Calculated properties

Compound, Space group, System, Method, Remark, Result, lab value
(100)-oriented CGe₃Sn₂ surface, Imm2, 7.8 Å thin film, HSE06, -, calculated smallest direct gap 0.681 eV, -
Al₃CuNiPdY₃, P3, "neutral point defect Niᵢ, pure-element reservoirs, 27-atom supercell", HSE06, doubtful: it includes the strain energy of another functional's geometry, defect formation energy 0.94 eV, -
(100)-oriented BiBrSr₄Te₂ surface, I4/mmm, 13.2 Å thin film, AM05, -, electron affinity 1.91 eV, -
Zr2Si, I4/mcm, "Mo substituting for Si, 1 in 8", r²SCAN, -, lattice constant a 6.608 Å; lattice constant c 5.387 Å; mean distance from the doped site to its 10 nearest neighbours 2.814 Å; change in volume per atom 1.048 %, -
TaNb3Au2, Imma, -, HSE06, -, volume 17.6 Å³ per atom, -
ordered AlAs₀.₅Sb₀.₅, Cm, "point defect Se(Sb) (site 1 of 3), 1 out of 8", r²SCAN, -, lattice constant a 7.765 Å; lattice constant b 25.23 Å; lattice constant c 3.862 Å; mean distance from the doped site to its 6 nearest neighbours 2.776 Å; change in volume per atom -1.003 %, -
NiBiSe, -, "(001) film, about 9 Å thick", PBEsol+DMFT, -, largest lasting moment of a d shell in the paramagnet 0.214 μB; largest instantaneous moment of a d shell 1.010 μB; mass enhancement of the quasiparticles 1.369, -
CaPPt, P2₁3, "neutral point defect Nᵢ, pure-element reservoirs, 24-atom supercell", MACE-MPA-0 (machine-learned potential), -, defect formation energy -0.02 eV, -
Ag₃Cu₇, P4/mmm, -, HSE06, doubtful: it includes the strain energy of another functional's geometry, energy of formation 0.05 eV per atom, -
W2MoSe2Te4, P-6m2, "neutral Se vacancy, 36-atom cell", r2SCAN+rVV10, "doubtful: the moment doesn't fit the electron count, so bands are partly filled on this k-mesh", net spin moment of the cell 0.505 μB; largest spin moment on one atom 0.202 μB, -
(100)-oriented As₂GaIn₂Sb surface, I4̄m2, 4.3 Å thin film, GGA-PBEsol, -, electron affinity 4.13 eV, -
(110)-oriented MnNi₅Pt₄ surface, P4/m, 8.4 Å thin film, HSE06, doubtful, spin polarisation near the Fermi level -35.59 %, -
ordered Cd₁.₅Zn₀.₅SnO₄, Imm2, "neutral point defect Cd(Sn), pure-element reservoirs, 28-atom supercell", vdW-DF2, doubtful: it includes the strain energy of another functional's geometry, defect formation energy 3.96 eV, -
Sc3Cu4Si4, C2/m, "Al substituting for Si (3-fold site), 1 in 12", r²SCAN, -, density of states within about 0.4 eV of the Fermi level 0.285 states/eV per atom, -
CaIrPtSi2, P4/nmm, "(100) surface, 8.2 Å film", GGA-PBEsol, -, density of states within about 0.2 eV of the Fermi level 0.528 states/eV per atom, -
InTeS, Cmcm, "(100) surface, 7.8 Å film", HSE12s+SOC, doubtful: it includes the strain energy of another functional's geometry, surface energy 0.59 J/m², -
Ta3Mo, C2/m, -, N12, -, density of states within about 0.2 eV of the Fermi level 1.006 states/eV per atom, -
AlSiTa₄, I422, "point defect Mo(Ta), 1 out of 16", r²SCAN, -, lattice constant a 6.237 Å; lattice constant c 5.062 Å; mean distance from the doped site to its 15 nearest neighbours 3.035 Å; change in volume per atom -0.610 %, -
Sn3Ge2, Imma, -, optB86b-vdW, -, calculated band gap 0.00 eV, -
AlO₃Sc perovskite, -, -, SevenNet-0 (machine-learned potential), -, bulk modulus 203 GPa, "bulk modulus = 218 GPa (GdFeO3-type perovskite, isothermal, from high-pressure compression)"
Sr6SeTe5, C2/m, "(010) surface, 6.9 Å film", EV93, -, ionization potential 3.63 eV, -
LaPdRhSi₂, I4̄m2, -, r²SCAN, -, lattice constant a 4.199 Å; lattice constant c 10.13 Å, -
CaLaAuSn, F-43m, "Pb substituting for Sn, 1 in 8", SCAN+rVV10, doubtful: it includes the strain energy of another functional's geometry, substitution energy -0.03 eV, -
Au3Sn2Bi, P21/m, "(010) surface, 8.4 Å film", r²SCAN, -, work function 4.30 eV, -
BiCaPd₆, P4/mmm, "point defect Sc(Ca), 1 out of 4", PET-OMat-S (machine-learned potential), -, substitution energy -1.31 eV, -
ordered Zr₁.₅Ti₁.₅TaSi₄, Pm, "neutral point defect V(Ti) (site 1 of 3), pure-element reservoirs, 32-atom supercell", r2SCAN+SOC, doubtful: it includes the strain energy of another functional's geometry, defect formation energy 2.58 eV, -
CsGaSe₂, C2/c, "neutral point defect V(Cs), calculated in a cell of 32 atoms", r²SCAN, -, mean outward shift of the defect site's first shell of neighbours 0.021 Å; largest shift of a host atom 0.291 Å, -
BaNd2CoO5, Immm, -, PBEsol+U, -, net moment 0.92 μB per atom, -
(100)-oriented FePdPtV surface, I4̄m2, 5.6 Å thin film, r2SCAN+rVV10, doubtful: it includes the strain energy of another functional's geometry, surface energy 2.75 J/m², -
chalcopyrite ZnGeAs2, I-42d, "W substituting for Ge, 1 in 10", HSE06, -, calculated widest gap near the Fermi level 0.991 eV; calculated gap between filled and empty levels 0.991 eV; net spin moment of the cell 2 μB; largest spin moment on one atom 1.257 μB, "undoped ZnGeAs2 (I-42d): band gap = 1.16 eV (thermal gap, extrapolated to 0 K, conductivity)"
CdPtGe, Pnma, -, OFR2, doubtful: it includes the strain energy of another functional's geometry, energy of formation -0.32 eV per atom, -
Al₆PtRh₅, C2/m, -, HSE06, -, density of states within about 0.4 eV of the Fermi level 0.238 states/eV per atom, -